| Formula | Space group | Case | Functional | Remark | Result |
|---|---|---|---|---|---|
| amorphous oxide of In and Zn in the atomic ratio 1:2 | - | O atom (bonded to 1 In and 3 Zn; 3.14 Å from the defect) at an O vacancy holding one H (charge +1; as H on metal; the missing O was bonded to 4 Zn; nearest metals Zn at 1.9 Å, Zn at 1.9 Å, Zn at 2.4 Å, Zn at 3.1 Å and Zn at 3.2 Å) | LAK on r2SCAN geometries | such values missed their lab check; a learned potential made the glass | quadrupole coupling C_Q of ¹⁷O 3.08 MHz |
| substitutional F on the O site in amorphous In-Zn-O (In:Zn = 1:3) | - | on a fourfold-coordinated O site with Zn neighbors at 1.92, 1.96, 1.99 and 2.02 Å in the defect-free host | HSE06 hybrid DFT | a learned potential made the glass; not checked against measurements; one site in one model; includes a lasting rearrangement of the glass | Fermi level, counted upwards from the conduction band minimum, at which the ion takes two electrons and parts into a neutral O vacancy and a distant ion (charge +1) 0.92 eV |
| amorphous In-Ga-Zn oxide (In:Ga:Zn = 2:1:3) | - | O atom (bonded to 1 In and 3 Zn; 2.62 Å from the defect) at an O vacancy holding two H (charge +2; as one H on metal and a hydroxyl; the missing O was bonded to 3 In and 1 Zn; nearest metals In at 2.1 Å, In at 2.1 Å, Zn at 2.5 Å, In at 2.6 Å and Zn at 3.2 Å) | HSE06 on r2SCAN geometries | such values missed their lab check; a learned potential made the glass | quadrupole coupling C_Q of ¹⁷O 2.65 MHz |
| h-boron nitride | - | boron-site beryllium complexed with boron-site aluminum (BeB–AlB), at the measured lattice, charge 0, spin 1/2, about C1 symmetry, nucleus: N with 2 B at 1.42 Å and 1 Al at 1.77 Å, 2.7 Å from the atom with the most spin | r2SCAN on HSE06 geometries | - | quadrupole coupling eQVzz/h of ¹⁴N -1.63 MHz; net spin on the atom (in its Voronoi cell) 0.064 electrons |
| beta-Ga2O3 | C2/m | Li on Ga's site next to interstitial H, charge +1, spin 1, on the Ga site with 4 O at a mean 1.84 Å, about Cs symmetry, nucleus: Ga with 4 O at 1.82 to 1.89 Å, 1.89 Å from the atom with the most spin, mean of 2 alike | DD-PBE0 on HSE06 geometries | the isotropic part lacks core polarization | isotropic ⁶⁹Ga hyperfine coupling a -38.2 MHz; axial ⁶⁹Ga hyperfine coupling b (A∥ = a + 2b) 0.61 MHz |
| reaction Ir(C2H4)2(Cp)* → Ir(C2H4)2* + (Cp)* on Ir(100) | - | - | harmonic transition-state theory on r2SCAN+rVV10//rev-vdW-DF2 | the same calculation in rev-vdW-DF2 missed its lab check on barriers; a bond is so stretched that an adsorbate may be little more than its pieces; DFT didn't follow the whole path | log10 of the backward rate constant in s⁻¹ (300 °C, per site at unit coverages) -28.1 |
| atomic N adsorbed on β-Si3N4(0001) with 6.0 Cl and 6.0 NH per nm² | - | coverage 0.67 per nm², reacted: NCl (with Cl from the surface, on Si) | ωB97M-V//r2SCAN+rVV10 | not checked against measurements; other products may be lower | reactive adsorption energy from the gas (negative if exothermic) -1.51 eV |
| gas-phase ligand exchange YCp3 + AlCl3 → YCp2Cl + AlCpCl2 | - | - | collision theory for hard spheres 5 Å across | not checked against measurements; no saddle was found, and the real rate may be far lower; the pair may be trapped as a complex | log10 of an upper bound on the rate constant in cm³ molecule⁻¹ s⁻¹ (100 °C, high-pressure limit) -9.6; log10 of an upper bound on the rate constant in cm³ molecule⁻¹ s⁻¹ (200 °C, high-pressure limit) -9.6; log10 of an upper bound on the rate constant in cm³ molecule⁻¹ s⁻¹ (300 °C, high-pressure limit) -9.5; log10 of an upper bound on the rate constant in cm³ molecule⁻¹ s⁻¹ (400 °C, high-pressure limit) -9.5 |
| SiO₂(101) (α-cristobalite, single SiOH: 4.9 nm⁻²) | - | P atom (in C4H12N2P; bonded to 2 N, and to O of the surface) of the adsorbed product of the step O-H* + P(NMe2)3 → O-P(NMe2)2* + HNMe2, surface coverage 0.61 nm⁻² | PBEsol ΔSCF on r2SCAN+rVV10 geometries | its lab check passed, but had no case like this; the product may have lower forms | core-level P 2p3/2 binding energy (from the vacuum level of the adsorbate-free surface, calibrated to one measured line) 137.69 eV |
| tantalum hemicarbide | P3̄m1, trigonal | rhenium diffusion via vacancies, substituting for Ta, as a complex with a vacant Ta site | r2SCAN meta-GGA | not checked against measurements; a structure wasn't relaxed in its final electronic state; activation energies built on it missed their lab check | migration barrier (within the (001) plane) 3.85 eV; upper bound on the migration barrier (in all three dimensions) 4.25 eV; top of the highest hop in which the guest moves (above the lowest guest-vacancy pair) 3.85 eV |
| 3C-silicon carbide | F4̄3m, cubic | antisite carbon on the silicon sublattice complexed with antisite carbon on the silicon sublattice (CSi–CSi), 3C polytype, charge +1, spin 1/2, about Cs symmetry, nucleus: Si with 4 C at 1.87 to 1.90 Å, 1.9 Å from the atom with the most spin, mean of 2 alike | HSE06 hybrid DFT | the isotropic part lacks core polarization | isotropic ²⁹Si hyperfine coupling a 31.9 MHz; axial ²⁹Si hyperfine coupling b (A∥ = a + 2b) 0.91 MHz |
| wurtzite gallium nitride | - | gallium-site silicon complexed with gallium-site manganese (SiGa–MnGa), q = +1, point group Cs | HSE06 at r2SCAN's lattice | - | mean distance from Si to 4 N neighbours (for the defect's Si) 1.776 Å |
| amorphous InGaZnO4 of low density (5.24 g/cm³) | - | O atom (neighbours Ga at 1.87 Å (which has 4 O), In at 2.03 Å (5 O), In at 2.19 Å (5 O); 2.39 Å from the defect) at an O vacancy (charge +2; the missing O was bonded to 1 In and 2 Zn; nearest metals Zn at 2.2 Å, In at 2.4 Å, Zn at 3.0 Å, Ga at 3.1 Å and Ga at 3.2 Å), 1 eV broadening, energy scale calibrated to ZnO's measured peak | r2SCAN with half a core hole | not checked against measurements; a learned potential made the glass | peak cross-section of the O K-edge absorption (1st of 3 peaks) 0.83 Mb; peak cross-section of the O K-edge absorption (2nd of 3 peaks) 0.97 Mb; peak cross-section of the O K-edge absorption (3rd of 3 peaks) 0.90 Mb |
| wurtzite aluminum nitride | P6₃mc, hexagonal | aluminum-site lithium (LiAl), charge -1, spin 1/2, about C3v symmetry, nucleus: Al with 4 N at 1.87 to 1.91 Å, 1.89 Å from the atom with the most spin, mean of 3 alike | r2SCAN on HSE06 geometries | the isotropic part lacks core polarization | isotropic ²⁷Al hyperfine coupling a -25.5 MHz; axial ²⁷Al hyperfine coupling b (A∥ = a + 2b) 0.74 MHz |
| ferroelectric orthorhombic hafnia | - | hafnium-site titanium (TiHf), charge +2, spin 1, about C1 symmetry, nucleus: O with 2 Hf at 2.17 to 2.28 Å, 1 Ti at 2.25 Å and 1 O at 2.49 Å, with the most spin | HSE06 hybrid DFT | a lower, rearranged state exists; the electron may be partly the host's own | principal ¹⁷O hyperfine value (smallest in size) 38.0 MHz; principal ¹⁷O hyperfine value (middle in size) 39.9 MHz; principal ¹⁷O hyperfine value (largest in size) -150 MHz; core-polarization part of the isotropic ¹⁷O hyperfine coupling 54.4 MHz |
| reaction MoH2Cp2* → MoH2(Cp)* + (Cp)* on Mo(110) precovered with 11.4 NH per nm² | - | surface cell area 1.75 nm² | RPBE//rev-vdW-DF2 | the clean surface was searched harder than the layer; it binds differently on the clean surface | energy of the transition state less that on the clean surface, both relative to the gas 5.18 eV |
| palladium monosilicide | Pnma, orthorhombic | free-standing [010] nanowire (d = 1.36 nm), wire stoichiometry Pd₁₇Si₁₇, 34 atoms in the 1D unit cell, temperature 300 K, axial current flow | PBEsol + non-self-consistent spin-orbit coupling on rescaled r2SCAN geometries | not checked against measurements | ballistic conductance (Fermi level shifted by -0.2 eV) 7.97 G₀; ballistic conductance (Fermi level shifted by -0.1 eV) 7.89 G₀; ballistic conductance (Fermi level shifted by +0.1 eV) 6.73 G₀; ballistic conductance (Fermi level shifted by +0.2 eV) 7.22 G₀ |
| copper dialuminide | I4/mcm, tetragonal | vacant copper site complexed with an interstitial oxygen atom (Vac_Cu–Oᵢ) | r2SCAN + defect scattering theory | not checked against measurements | residual resistivity in the dilute limit (averaged over directions) 11.6 μΩ cm per at.%; residual resistivity in the dilute limit (along a) 12.5 μΩ cm per at.%; residual resistivity in the dilute limit (along c) 9.94 μΩ cm per at.% |
| Mg-doped orthorhombic Pbcn Hf₀.₇₅Zr₀.₂₅O₂ with 6.25% of cation sites doped and charge-compensating O vacancies on 3.12% of O sites | - | zero stress, one Hf₂₃Zr₇Mg₂O₆₂ special quasirandom structure (SQS) | r2SCAN meta-GGA | not checked against measurements | energy relative to the polar Pca21 phase 60.1 meV per formula unit |
| amorphous oxide of In and Zn in the atomic ratio 2:1 | - | O atom (neighbours Zn at 2.02 Å (which has 4 O), In at 2.17 Å (5 O), In at 2.20 Å (5 O), In at 2.43 Å (6 O)), no defects, quench #4, broadening = 1 eV, energy calibrated to expt. ZnO peak | r2SCAN with half a core hole | such values missed their lab check; a learned potential made the glass | onset of the O K-edge absorption (where the cross-section reaches 0.25 Mb) 531.04 eV; centroid of the O K-edge absorption (over 528 to 548 eV) 538.09 eV; peak energy of the O K-edge absorption (1st of 4 peaks) 532.9 eV; peak energy of the O K-edge absorption (2nd of 4 peaks) 537.3 eV; peak energy of the O K-edge absorption (3rd of 4 peaks) 540.1 eV; peak energy of the O K-edge absorption (4th of 4 peaks) 545.0 eV |
| O-precovered Ru(0001) (0.25 ML, hcp sites, 2×2) | - | surface Ru atom (bonded to O and 9 Ru, and to O of the adsorbate; 1.1 Å below the adsorbate-free surface's top heavy atom) beside intact adsorbed 2,2,6,6-tetramethyl-3,5-heptanedione (enol), surface coverage 0.57 nm⁻² | r2SCAN ΔSCF on r2SCAN+rVV10 geometries | its lab check passed, but had no case like this | core-level Ru 3d5/2 binding energy (from the Fermi level, calibrated to one measured line) 280.10 eV; core-level Ru 3d5/2 binding-energy shift (relative to the substrate's own line) 0.10 eV; initial-state part of the Ru 3d5/2 shift (relative to the substrate's own line) 0.18 eV; final-state (screening) part of the Ru 3d5/2 shift (relative to the substrate's own line) -0.08 eV |
| OH-Si(111) (every atop Si site bearing one OH) | - | etch step (*Si)3Si(OH) + HBr(g) → (*Si)2SiBr(OH) + *SiH (HBr breaking the Si-Si back bond), 1.15 nm² surface cell | r2SCAN+rVV10 | - | change in the cell's outward dipole (after the step, with any gaseous product gone, from the surface before the step) -0.21 e Å |
| aqueous-phase [CaBr(H₂O)₆]+ | - | capped octahedral, singlet | ωB97M-V/SMD//B3LYP-D4 with 12 explicit outer waters | a species may have a lower form | total intrinsic atomic orbital charge on the outer waters 0.27 e |
| dissociation of adsorbed HCHO into adsorbed CH₂ and O on CH₂CHCH₂-precovered Rh(111) (3.0 CH₂CHCH₂ per nm²) | - | surface cell area 1.01 nm² | harmonic transition-state theory on RPBE//rev-vdW-DF2 | - | log10 of the forward rate constant in s⁻¹ (200 °C) 1.4; log10 of the forward rate constant in s⁻¹ (300 °C) 3.5; log10 of the forward rate constant in s⁻¹ (400 °C) 5.0; log10 of the backward rate constant in s⁻¹ (300 °C, per site at unit coverages) 2.4 |
| gaseous AsPhCl2 | - | name: dichloro(phenyl)arsine | G0W0@ωB97X-D3(BJ)//ωB97X-D3(BJ) | - | binding energy of occupied level 1 (counted from the highest, with levels of like energy grouped) 9.7 eV; binding energy of occupied level 2 (counted from the highest, with levels of like energy grouped) 9.9 eV; binding energy of occupied level 3 (counted from the highest, with levels of like energy grouped) 11.3 eV; binding energy of occupied level 4 (counted from the highest, with levels of like energy grouped) 11.5 eV; binding energy of occupied level 5 (counted from the highest, with levels of like energy grouped) 11.7 eV; binding energy of occupied level 6 (counted from the highest, with levels of like energy grouped) 12.5 eV |
| Si dangling bond back-bonded to three O atoms near the SiO₂/Si(110) interface | - | 4.3 Å into the amorphous SiO2 from interface 2, total charge 0, reaction: Si• + H2O → Si-OH + H | r2SCAN meta-GGA | one path at one site in one model; an end point may not be fully relaxed; not checked against measurements | energy of the initial state relative to the neutral dangling bond alone and H2O in the gas -0.12 eV |
| cubic BAs | F-43m | Rh on B's site | HSE06 hybrid DFT | less sure for a partly filled d or f shell | transition level above valence band (+1/0) 0.60 eV; transition level below conduction band (+1/0) 1.22 eV; transition level above valence band (0/-1) 1.47 eV; transition level below conduction band (0/-1) 0.36 eV |
| alpha-aluminum oxide | R3̄c, rhombohedral | aluminum-site rhenium (ReAl), spin-polarized, total moment 3 μB at charge state +1 and 2 μB at charge state 0 | r2SCAN meta-GGA | from an extrapolated curve; such barriers missed their lab check, and real ones can be far lower | classical capture barrier from the configuration-coordinate curves (electron capture at charge +1) 1.05 eV |
| F on O's site in amorphous In-Ga-Zn oxide (In:Ga:Zn = 10:1:1) | - | at an O site originally bonded to Ga at 1.86 Å, Ga at 1.87 Å, Zn at 1.97 Å | DD-PBE0 | a learned potential made the glass; not checked against measurements; one site in one model; includes a lasting rearrangement of the glass | Fermi level, counted upwards from the conduction band minimum, at which the ion takes two electrons and parts into a neutral O vacancy and a distant ion (charge +1) 1.07 eV |
| short-circuited Pt(001)/BaTiO₃(001)/Pt(001) capacitor with a tetragonal P4mm film | - | 17-cation-plane film, TiO₂-ended, fcc Pt epitaxially strained to the film, abrupt interfaces, one polar domain, outermost cation layer at the top interface 100 % Hf, positive bound charge at the top interface | r2SCAN+rVV10 | not checked against measurements | out-of-plane zero-field polarization of the structure in the film's middle 35.7 μC/cm²; electric displacement field in the film's middle 36.1 μC/cm²; out-of-plane strain in the film's middle (relative to the bulk at the same in-plane lattice) 0.1 %; mean out-of-plane polar cation-anion offset in the bulk 0.14 Å |
| amorphous In-Ga-Zn oxide (In:Ga:Zn = 1:4:1) | - | O atom (of those within 4 Å) whose 1s level changes most at an O vacancy (charge 0) | LAK with a full core hole on r2SCAN geometries | such values missed their lab check; a learned potential made the glass; some sites may ionize in a larger cell; some sites include a lasting rearrangement of the glass | scatter (1σ) of the shift of the centroid of the O K-edge absorption (over 32 sites) 0.21 eV; shift of the centroid of the O K-edge absorption (relative to the same atom without the defect, mean over the 8 sites where it's bonded to 3 Ga) 0.00 eV; shift of the centroid of the O K-edge absorption (relative to the same atom without the defect, mean over the 8 sites where it's bonded to 1 In and 2 Ga) -0.19 eV; shift of the centroid of the O K-edge absorption (relative to the same atom without the defect, mean over the 3 sites where it's bonded to 1 In, 1 Ga and 1 Zn) 0.07 eV |
| nickel monoaluminide | Pm3̄m, cubic | uniaxial tension along [100] superimposed on a constant hydrostatic tensile stress of 2 GPa, other stress components relaxed, stress and strain relative to the hydrostatic state | RPBE | - | true tensile stress (at 1% tensile strain) 0.84 GPa; true tensile stress (at 2.5% tensile strain) 1.88 GPa; true tensile stress (at 5% tensile strain) 3.31 GPa; true tensile stress (at 7.5% tensile strain) 4.52 GPa; true tensile stress (at 10% tensile strain) 5.55 GPa; true tensile stress (at 12.5% tensile strain) 6.52 GPa |